{"formula": "amorphous In-Ga-Zn oxide (In:Ga:Zn = 3:2:1)", "case": "Ga atom (bonded to 5 O; 2.49 Å from the defect) at interstitial H (charge -1; as a hydroxyl; nearest metals Ga at 2.5 Å, In at 2.7 Å, In at 2.9 Å, In at 2.9 Å and In at 3.0 Å)", "xc": "DFT (r2SCAN)", "remark": "such values missed their lab check; a learned potential made the glass; it may ionize in a larger cell; metals trap two of the electrons, and in HSE06 such forms are almost never as stable as charge +1; includes a lasting rearrangement of the glass", "quadrupole coupling C_Q of ⁷¹Ga [MHz]": -12.9, "field-gradient asymmetry η": 0.27}